First-principles data

Q: What does PBE0-D3(BJ)//ωB97X-D3(BJ) give for an intermediate of the gas-phase reaction Hf(N(CH3)2)3Cp + HOSiH2OSiH2OH → Hf(OSiH2OSiH2OH)(N(CH3)2)3 + CpH (singlet, whose only reacting bonds are the old H-O and the new Hf-O and the new H-C, off the path; path: proton relay through the neighboring OH; second reactant: a molecular model of a pair of neighbouring silanols; surface modeled: silica) (remark: not checked against measurements)?
A: The ΔH_298 with respect to the isolated reactants is -75.3 kJ mol⁻¹.

Q: What does ωB97M-V//ωB97X-D3(BJ) give for the reactant complex of the gas-phase oxidative addition RhCl(CO) + HCl → RhHCl2(CO) (triplet) (remark: not checked against measurements)?
A: The ΔH_298 with respect to the isolated reactants is -43.8 kJ mol⁻¹.

Task: estimate the ωB97M-V//ωB97X-D3(BJ) result for the complex formed between Ga(C2H5)3 and OH prior to the gas-phase abstraction yielding Ga(C2H4)(C2H5)2 and H2O (total electron spin 1/2) (remark: not checked against measurements).
Answer: ΔH_298 with respect to the isolated reactants -190.5 kJ mol⁻¹

Task: estimate the r2SCAN-D4//ωB97X-D3(BJ) result for the product-side complex on the gas-phase silylation pathway from ZrCl4 + SiH2Cl2 to Zr(SiHCl2)Cl3 + HCl (multiplicity: singlet) (remark: not checked against measurements).
Answer: ΔH_298 with respect to the isolated reactants 162.0 kJ mol⁻¹

Q: What does ωB97M-V//ωB97X-D3(BJ) give for the precursor complex for the gas-phase AlCl3 + SiCl2 → Al(SiCl3)Cl2 insertion (multiplicity: singlet) (remark: not checked against measurements)?
A: The ΔH_298 with respect to the isolated reactants is -86.4 kJ mol⁻¹.

Q: What does r2SCAN-D4//ωB97X-D3(BJ) give for an intermediate of the gas-phase silylation RhCl(PF3)2 + SiH2Cl2 → Rh(SiHCl2)(PF3)2 + HCl (singlet, whose only reacting bonds are the old Rh-Cl and the new Rh-Si) (remark: not checked against measurements)?
A: The ΔH_298 with respect to the isolated reactants is -104.4 kJ mol⁻¹.

Task: estimate the PW6B95-D3(BJ)//ωB97X-D3(BJ) result for the reactant complex of the gas-phase ligand exchange MoOCl4 + AlH(CH3)2 → MoH(O)Cl3 + Al(CH3)2Cl (singlet) (remark: not checked against measurements).
Answer: ΔH_298 with respect to the isolated reactants -44.6 kJ mol⁻¹

Q: What does PW6B95-D3(BJ)//ωB97X-D3(BJ) give for the reactant complex of the gas-phase protolysis MoO2Cl2 + CH3CH(CH3)OH → MoO2(CH3CH(CH3)O)Cl + HCl (multiplicity: singlet) (remark: not checked against measurements)?
A: The ΔH_298 with respect to the isolated reactants is -46.0 kJ mol⁻¹.

Q: What does ωB97M-V//ωB97X-D3(BJ) give for the product complex for the gas-phase ligand-exchange reaction MoO2Br2 + AlH3 → MoH(O)2Br + AlH2Br (multiplicity: singlet) (remark: not checked against measurements)?
A: The ΔH_298 with respect to the isolated reactants is -152.5 kJ mol⁻¹.

Q: What does PW6B95-D3(BJ)//ωB97X-D3(BJ) give for the prereaction complex for the ligand exchange AlH(CH3)2(g) + Zn(C2H5)2(g) → AlH(C2H5)(CH3)(g) + Zn(C2H5)(CH3)(g) (multiplicity: singlet) (remark: not checked against measurements)?
A: The ΔH_298 with respect to the isolated reactants is -89.7 kJ mol⁻¹.

Task: estimate the PBE0-D3(BJ)//ωB97X-D3(BJ) result for the product complex for the gas-phase ligand-exchange reaction Ga(C2H5)3 + BH3 → GaH(C2H5)2 + BH2CH2CH3 (multiplicity: singlet) (remark: not checked against measurements).
Answer: ΔH_298 with respect to the isolated reactants -166.8 kJ mol⁻¹

Q: What does ωB97M-V//ωB97X-D3(BJ) give for the product complex of the gas-phase protolysis CuCl + HI → CuI + HCl (singlet) (remark: not checked against measurements)?
A: The ΔH_298 with respect to the isolated reactants is -108.4 kJ mol⁻¹.

Task: estimate the r2SCAN-D4//ωB97X-D3(BJ) result for an intermediate of the gas-phase ligand exchange Ir(acac)(CO)2 + AlCl3 → IrCl(CO)2 + Al(acac)Cl2 (singlet, with both the old and the new bonds; acac: acetylacetonate) (remark: not checked against measurements).
Answer: ΔH_298 with respect to the isolated reactants -124.1 kJ mol⁻¹

Q: What does PW6B95-D3(BJ)//ωB97X-D3(BJ) give for the reactant complex of the gas-phase protolysis Ru(EtCp)(dmpd) + HCl → Ru(dmpd)Cl + EtCpH (singlet; EtCpH: 1-ethylcyclopentadiene, dmpd: 2,4-dimethylpentadienyl) (remark: not checked against measurements)?
A: The ΔH_298 with respect to the isolated reactants is -32.8 kJ mol⁻¹.

Q: What does PW6B95-D3(BJ)//ωB97X-D3(BJ) give for the reactant complex of the gas-phase protolysis MoF5 + HCl → MoClF4 + HF (doublet) (remark: not checked against measurements)?
A: The ΔH_298 with respect to the isolated reactants is -23.9 kJ mol⁻¹.

Task: estimate the PBE0-D3(BJ)//ωB97X-D3(BJ) result for the reactant complex of the gas-phase protolysis Al(C2H5)3 + HCOOH → Al(C2H5)2(HCOO) + C2H6 (singlet) (remark: not checked against measurements).
Answer: ΔH_298 with respect to the isolated reactants -82.4 kJ mol⁻¹

Q: What does PW6B95-D3(BJ)//ωB97X-D3(BJ) give for the MoCl4···Si2H6 precursor complex on the gas-phase silylation pathway to Mo(SiH3)Cl3 + SiH3Cl (S = 1) (remark: not checked against measurements)?
A: The ΔH_298 with respect to the isolated reactants is -18.0 kJ mol⁻¹.

Q: What does ωB97M-V//ωB97X-D3(BJ) give for the reactant complex of the gas-phase ligand exchange ZrF4 + AlH(CH3)2 → ZrHF3 + Al(CH3)2F (singlet) (remark: not checked against measurements)?
A: The ΔH_298 with respect to the isolated reactants is -84.6 kJ mol⁻¹.

Q: What does PW6B95-D3(BJ)//ωB97X-D3(BJ) give for the complex formed between Al(CH3)3 and CH3 prior to the gas-phase abstraction yielding Al(CH2)(CH3)2 and CH4 (total electron spin 1/2) (remark: not checked against measurements)?
A: The ΔH_298 with respect to the isolated reactants is -27.5 kJ mol⁻¹.

Task: estimate the r2SCAN-D4//ωB97X-D3(BJ) result for the reactant complex of the gas-phase abstraction Ru(PhEt)(chd) + H → Ru(cyclo[CH2CHCHCHCHCH])(PhEt) + H2 (doublet; PhEt: ethylbenzene, chd: 1,3-cyclohexadiene) (remark: not checked against measurements).
Answer: ΔH_298 with respect to the isolated reactants -93.4 kJ mol⁻¹

Q: What does r2SCAN-D4//ωB97X-D3(BJ) give for the product complex of the gas-phase ligand exchange Rh(hfac)(CO)2 + Al(CH3)3 → Rh(CH3)(CO)2 + Al(hfac)(CH3)2 (singlet; hfac: hexafluoroacetylacetonate) (remark: not checked against measurements)?
A: The ΔH_298 with respect to the isolated reactants is -161.0 kJ mol⁻¹.

Task: estimate the PBE0-D3(BJ)//ωB97X-D3(BJ) result for the reactant complex of the gas-phase oxidative addition Ir(MeCp) + H2O → IrH(MeCp)(OH) (S = 1) (remark: not checked against measurements; strong spin-orbit coupling is left out).
Answer: ΔH_298 with respect to the isolated reactants -86.7 kJ mol⁻¹

Task: estimate the ωB97M-V//ωB97X-D3(BJ) result for an intermediate of the gas-phase ligand exchange WO2Cl2 + AlI3 → WO2ClI + AlClI2 (singlet, with both the old and the new bonds) (remark: not checked against measurements).
Answer: ΔH_298 with respect to the isolated reactants -44.9 kJ mol⁻¹

Task: estimate the PW6B95-D3(BJ)//ωB97X-D3(BJ) result for the prereaction complex for gas-phase formation of SiHCl2NHNH2 and H2 from SiH2Cl2 and N2H4 by protonolysis (multiplicity: singlet) (remark: not checked against measurements).
Answer: ΔH_298 with respect to the isolated reactants -24.4 kJ mol⁻¹

Q: What does PW6B95-D3(BJ)//ωB97X-D3(BJ) give for the reactant complex of the gas-phase oxidative addition Rh(MeCp) + SiH2Cl2 → Rh(SiH2Cl)(MeCp)Cl (S = 1) (remark: not checked against measurements)?
A: The ΔH_298 with respect to the isolated reactants is -134.8 kJ mol⁻¹.

Q: What does PBE0-D3(BJ)//ωB97X-D3(BJ) give for the reactant complex of the gas-phase oxidative addition Ru(dmbd)(CO)2 + NH3 → RuH(dmbd)(NH2)(CO)2 (singlet; dmbd: 2,3-dimethylbutadiene) (remark: not checked against measurements)?
A: The ΔH_298 with respect to the isolated reactants is -100.6 kJ mol⁻¹.

Task: estimate the ωB97M-V//ωB97X-D3(BJ) (ωB97X-V for some structures) result for the reactant complex of the gas-phase oxidative addition Ru(cymene) + SiH2Cl2 → Ru(SiH2Cl)(cymene)Cl (triplet; cymene: p-cymene) (remark: not checked against measurements).
Answer: ΔH_298 with respect to the isolated reactants -20.3 kJ mol⁻¹

Q: What does PW6B95-D3(BJ)//ωB97X-D3(BJ) give for an intermediate of the gas-phase protolysis Ru(dmpd)2 + HCl → Ru(dmpd)Cl + Hdmpd (singlet, whose only reacting bonds are the old Ru-C and the new H-C; Hdmpd: 2,4-dimethyl-1,3-pentadiene, dmpd: 2,4-dimethylpentadienyl) (remark: not checked against measurements)?
A: The ΔH_298 with respect to the isolated reactants is 31.0 kJ mol⁻¹.

Task: estimate the PW6B95-D3(BJ)//ωB97X-D3(BJ) result for an intermediate in the gas-phase ligand-exchange reaction Al(CH3)2Cl + AlH3 → AlH(CH3)2 + AlH2Cl (spin multiplicity 1, containing both the breaking and the forming bonds) (remark: not checked against measurements).
Answer: ΔH_298 with respect to the isolated reactants -137.5 kJ mol⁻¹

Task: estimate the r2SCAN-D4//ωB97X-D3(BJ) result for an intermediate in the gas-phase ligand-exchange reaction MoCl4 + AlI3 → MoCl3I + AlClI2 (spin multiplicity 3, containing both old and new bonds) (remark: not checked against measurements).
Answer: ΔH_298 with respect to the isolated reactants -73.5 kJ mol⁻¹

Task: estimate the PBE0-D3(BJ)//ωB97X-D3(BJ) result for the prereaction complex for the ligand exchange SiCl(CH3)3(g) + AlCl3(g) → SiCl2(CH3)2(g) + Al(CH3)Cl2(g) (multiplicity: singlet) (remark: not checked against measurements).
Answer: ΔH_298 with respect to the isolated reactants -72.7 kJ mol⁻¹

Q: What does PBE0-D3(BJ)//ωB97X-D3(BJ) give for an intermediate of the gas-phase ligand exchange MoH2Cp2 + AlCl3 → MoH2CpCl + AlCpCl2 (spin multiplicity 1, containing both the breaking and the forming bonds) (remark: not checked against measurements)?
A: The ΔH_298 with respect to the isolated reactants is 19.9 kJ mol⁻¹.